First-principles data

r²SCAN+rVV10 run on F-terminated amorphous SiO₂ (4.1 F nm⁻²), reaction HfCl4 → HfCl3* + Cl* (opening one of the surface's Si-O bonds), simulation cell cross-section 1.45 nm² (remark: one patch of a glass that a learned potential made; the slab has a lower form) finished: q_B(reacting Si, TS) from Bader charge analysis = 3.28 e, q_B(reacting O, TS) from Bader charge analysis = -1.51 e, q_B(reacting Hf, TS) from Bader charge analysis = 2.49 e, q_B(reacting Cl, TS) from Bader charge analysis = -0.74 e